Compound	Symmetry	Method	Migration barrier for Ag by vacancies in all three directions, by HSE06 [eV]
Ag2BeSiS4	I-4	HSE06 (on a learned potential's structures, which DFT didn't relax again where its forces were small, with any size correction from that potential's own relaxations, and in HSE06's lattice)	0.317